B2 AuCd, r2SCAN structure
functional: HSE06 + Boltzmann transport with a constant mean free path
remark: the same calculation in r2SCAN missed its lab check; the lattice has imaginary phonons at 295 K in one or more functionals; the mean Hall coefficient's sign depends on the scattering that is assumed
n_H(295 K) from the magnitude of the mean Hall coefficient: 13.1 ×10²² cm⁻³
Hall mobility at 295 K divided by the mean free path in nm: 0.510 cm²/(V s)

Li2BaMg2Ge2 (space group R-3m), r2SCAN structure
functional: PBEsol + Boltzmann transport with a constant mean free path
remark: the same calculation in r2SCAN missed its lab check
n_H(295 K) from the magnitude of the mean Hall coefficient: 0.501 ×10²² cm⁻³
Hall mobility at 295 K divided by the mean free path in nm: 1.39 cm²/(V s)

Ca7Tl3N2 (space group Cmmm), r2SCAN structure, axes c < a < b
functional: HSE06 + Boltzmann transport with a constant mean free path
remark: the same calculation in r2SCAN missed its lab check; may not be converged; so anisotropic that a polycrystal's value can lie far from the mean
n_H(295 K) from the magnitude of the mean Hall coefficient: 1.23 ×10²² cm⁻³
Hall mobility at 295 K divided by the mean free path in nm: 2.20 cm²/(V s)

Rh5Ga2As (space group Pbam), r2SCAN structure, axes c < a < b
functional: HSE06 + Boltzmann transport with a constant mean free path
remark: the same calculation in r2SCAN missed its lab check
n_H(295 K) from the magnitude of the mean Hall coefficient: 6.10 ×10²² cm⁻³
Hall mobility at 295 K divided by the mean free path in nm: 0.545 cm²/(V s)

La3InC (space group Pm-3m), r2SCAN structure
functional: HSE06 + Boltzmann transport with a constant mean free path
remark: the same calculation in r2SCAN missed its lab check
n_H(295 K) from the magnitude of the mean Hall coefficient: 1.08 ×10²² cm⁻³
Hall mobility at 295 K divided by the mean free path in nm: 1.09 cm²/(V s)

Y5Ge3 (space group P6_3/mcm), r2SCAN structure
functional: r2SCAN with spin–orbit coupling + Boltzmann transport with a constant mean free path
remark: the same calculation in r2SCAN missed its lab check
n_H(295 K) from the magnitude of the mean Hall coefficient: 0.396 ×10²² cm⁻³
Hall mobility at 295 K divided by the mean free path in nm: 3.63 cm²/(V s)

HfV2H4 (space group I4_1/a), r2SCAN structure
functional: r2SCAN with spin–orbit coupling + Boltzmann transport with a constant mean free path
remark: the same calculation in r2SCAN missed its lab check
n_H(295 K) from the magnitude of the mean Hall coefficient: 14.0 ×10²² cm⁻³
Hall mobility at 295 K divided by the mean free path in nm: 0.306 cm²/(V s)

La3HfSb5 (space group P6_3/mcm), r2SCAN structure
functional: r2SCAN + Boltzmann transport with a constant mean free path
remark: this method missed its lab check; without dispersion, so weakly bound layers or chains may lie too far apart; may not be converged; so anisotropic that a polycrystal's value can lie far from the mean
n_H(295 K) from the magnitude of the mean Hall coefficient: 0.594 ×10²² cm⁻³
Hall mobility at 295 K divided by the mean free path in nm: 2.63 cm²/(V s)